Simulation summary

Ta2TbB6 in P6/mmm
functional: DFT (PBE)
remark: 4f moments left out
magnetic moment: 0.00 μB/atom

vacancy-ordered double perovskite PdCs2Br6
functional: optB86b-vdW
density: 4.80 g/cc
E_hull (compound itself excluded from the hull): -52 meV/atom

LiSi2BO6 in I-42d
functional: DFT (PBE)
density: 2.60 g/cc
E_hull (compound itself excluded from the hull): 74 meV/atom
atomisation energy per atom: 6.13 eV atom⁻¹

MgCu2O4 in C2/m
functional: r2SCAN+rVV10
calculated direct band gap: 1.10 eV

VMgLa2O6 in R-3
functional: r2SCAN+U
volume: 11.9 Å3/atom

FeRbO2 in Pna21
functional: r2SCAN+U
energy change from FM to the most stable non-FM ordering: -333 meV per magnetic atom

PtSi2P2 in P21/c
functional: HSEsol
density: 6.41 g/cc

CuRuYP2 in P4/nmm, no spin
functional: r2SCAN meta-GGA
volume: 15.5 Å3/atom

BiSnMn2 in P-6m2
functional: r2SCAN meta-GGA
calculated band gap Eg: 0.00 eV

CuCr2S4 in Fd-3m
functional: DFT (PBE)
density: 4.12 g/cc
E_hull (compound itself excluded from the hull): -36 meV/atom
atomisation energy per atom: 4.07 eV atom⁻¹
DOS at EF: 0.32 per eV per atom

Mn3PbBi2 in P63/mmc
functional: r2SCAN meta-GGA
density: 9.18 g/cc
E_hull (compound itself excluded from the hull): 47 meV/atom
atomisation energy per atom: 2.83 eV atom⁻¹
DOS at EF: 0.32 per eV per atom

Ba2SiP4 in I-42d
functional: DD-RSH-CAM with spin-orbit coupling
calculated Eg^dir − Eg (DD-RSH-CAM): 0.42 eV